Q: What does r2SCAN+rVV10 give for the reaction CH3* + H* → CH4(g) (recombinative desorption) at two bonded surface atoms (In-CH3 and N-H) on otherwise clean InN(10-10) (1.61 nm² cell)?
A: The transition-state interatomic distance of the C–H bond made in the reaction is 1.37 Å, the TS bond length of the In–C bond that is cleaved is 2.46 Å, the TS bond length of the N–H bond that is cleaved is 1.42 Å and the lower limit of the transition-state imaginary frequency is 1566 cm⁻¹.

Task: estimate the r2SCAN+rVV10 result for the reaction Al(CH3)2* + H* → AlCH3* + CH4(g) (elimination from an adsorbed fragment; the group's CH3 leaves with the other site's H) at two bonded surface atoms (Ga-H and N-Al(CH3)2) on otherwise clean GaN(10-10) (1.32 nm² cell) (remark: the surface rearranged as it relaxed).
Answer: transition-state interatomic distance of the C–H bond made in the reaction 1.33 Å, TS bond length of the Al–C bond that is cleaved 2.19 Å, TS bond length of the Ga–H bond that is cleaved 1.96 Å and lower limit of the transition-state imaginary frequency 934 cm⁻¹